DFT results

Task: estimate the harmonic transition-state theory on r2SCAN+rVV10//rev-vdW-DF2 result for the reaction Ru(CH2CHCH2)(cod)* → Ru(cod)* + CH2CHCH2* on Ru(0001) (cod: 1,5-cyclooctadiene) (remark: the same calculation in rev-vdW-DF2 missed its lab check on barriers; the saddle has no imaginary mode on a rigid slab).
Answer: log10 of the forward rate constant in s⁻¹ (200 °C) 10.8, log10 of the forward rate constant in s⁻¹ (300 °C) 11.3, log10 of the forward rate constant in s⁻¹ (400 °C) 11.7 and log10 of the backward rate constant in s⁻¹ (300 °C, per site at unit coverages) 8.3

Q: What does harmonic transition-state theory on RPBE//rev-vdW-DF2 give for the reaction MoCpN(CO)* → MoCp(CO)* + N* on Mo(110)?
A: The log10 of the forward rate constant in s⁻¹ (200 °C) is 3.5, the log10 of the forward rate constant in s⁻¹ (300 °C) is 5.2 and the log10 of the forward rate constant in s⁻¹ (400 °C) is 6.4.

Q: What does harmonic transition-state theory on r2SCAN+rVV10//rev-vdW-DF2 give for the reaction Rh(C2H4)(Cp)* → Rh(Cp)* + C2H4* on Rh(111) (remark: the same calculation in rev-vdW-DF2 missed its lab check on barriers; the slab's lower magnetic state isn't used)?
A: The log10 of the forward rate constant in s⁻¹ (200 °C) is 8.7, the log10 of the forward rate constant in s⁻¹ (300 °C) is 9.4, the log10 of the forward rate constant in s⁻¹ (400 °C) is 9.8 and the log10 of the backward rate constant in s⁻¹ (300 °C, per site at unit coverages) is 8.1.

Q: What does harmonic transition-state theory on optB88-vdW//rev-vdW-DF2 give for the reaction Ir(CH2CHCHCH2)(Cp)* → Ir(CH2CHCHCH2)* + (Cp)* on Ir(111) (remark: the same calculation in rev-vdW-DF2 missed its lab check on barriers; the saddle is mainly another motion than the bond's breaking)?
A: The log10 of the forward rate constant in s⁻¹ (200 °C) is 4.8, the log10 of the forward rate constant in s⁻¹ (300 °C) is 6.2, the log10 of the forward rate constant in s⁻¹ (400 °C) is 7.2, the log10 of the backward rate constant in s⁻¹ (300 °C, per site at unit coverages) is -18.8 and the log10 of the reaction probability per collision from the gas (300 °C) is -2.6.